## Pt<sub>2</sub>SnSe<sub>6</sub> in P-3m1, +2% isotropic strain within the (0001) plane
rev-vdW-DF2 results
DOS within ~0.2 eV of E<sub>F</sub>: 0.204 states/eV per atom
E(ε) − E(0): 7.674 meV per atom
avg. in-plane stress (+ = tension): 2.700 GPa